With DFT (r2SCAN), we obtain for the (0 0 1) face of monoclinic Cr₃Al₂Ge₄ (C2, no. 5) a work function Φ of 4.26 eV.

With r2SCAN+rVV10, we obtain for the (1 1 1) face of cubic YIr₃B (Pm3̄m, no. 221) a work function Φ of 4.74 eV.